Within binary-encounter-Bethe (BEB) theory on Hartree-Fock orbitals with an ωB97M-V threshold, gaseous Si(CH2tBu)F3 (name: trifluoro(neopentyl)silane) (remark: not checked against measurements) is found to have a peak electron-impact total ionization cross section (TICS) of 17.0 Å² and an electron energy at the ionization cross section maximum of 88 eV.
H2 adsorbed on Si-terminated TiSi(210) (axes b < c < a) was studied in rev-vdW-DF2, where its smallest bond length between H of the adsorbate and Ti of the surface equals 2.03 Å and its H–H bond length in the adsorbate equals 0.80 Å.
Within r2SCAN+rVV10, the reaction Si-O + H2O → Si-OH + H-O of one molecule with one Si-O bond in porous methylated silica glass (SiCOH) containing two CH3 groups per three Si (modeled by Si27C18O45H54) (product state for one 1.61 Å Si–O bond chosen for a low-energy transition state, attacked Si bonded to 4 O, leaving O bonded to 2 Si with a bond angle of 133°) (remark: the glass is a bond-switching model) is found to have an attacked-Si Bader charge of 3.25 e, an atoms-in-molecules (AIM) net charge of the leaving oxygen of -1.43 e, a q_Bader(O of the molecule) of -1.47 e and an atoms-in-molecules (AIM) net charge of the transferred hydrogen of 0.63 e.
Within CCSD(T)//ωB97X-D3(BJ), the dissociative attachment process e + SeO(OH) → O + Se(OH)⁻ in the gas phase (remark: not checked against measurements) is found to have a thermodynamic threshold energy at 0 K of 2.33 eV.
Within r2SCAN + T-matrix and Boltzmann transport, P on O's site in bixbyite In2O3 (Ia-3) (charge +1, P relaxed off the site, no free-carrier scattering, 1e20 defects/cm³, 300 K, relaxation-time approximation) (remark: this method missed its lab check on dopants that give free carriers; the defect's scattering is probably a little low) is found to have a phonon frequency at 50% cumulative lattice thermal conductivity of 1.2 THz and a phonon mean free path at 50% cumulative thermal conductivity of 180 nm.
Sr replacing Hf (SrHf) in monoclinic hafnium oxide (spin magnetic moments of 1 and 0 μB in charge states +1 and 0, respectively, metastable in charge state 0) was studied in DD-r2SCAN (remark: such barriers missed their lab check, and real ones can be far lower), where its classical electron-capture energy barrier from the crossing of the configuration-coordinate curves, initial charge +1 equals 2.48 eV.
Within r²SCAN, an interstitial F atom at the Σ11 (113)[1-10] symmetric tilt boundary of fluorite-structured CoSi2 (Γ = 1/0.94 atoms/nm²) (remark: not checked against measurements) is found to have a segregation energy for the energetically preferred site, interstitial solute in bulk CoSi2 as reference (negative = stable segregation) of -2.79 eV.
Within r2SCAN+rVV10, polar orthorhombic (Pca21) ZrO2 with In on 6.25% of the cation sites and compensating vacancies on 1.56% of the O sites (zero external stress, single Zr30In2O63 SQS cell, lowest-lying free (unconstrained) switching path found, 32-f.u. cell) is found to have a saddle-point volume per cation site of 34.01 Å3 and a theoretical energy gap (at the transition state) of 3.9 eV.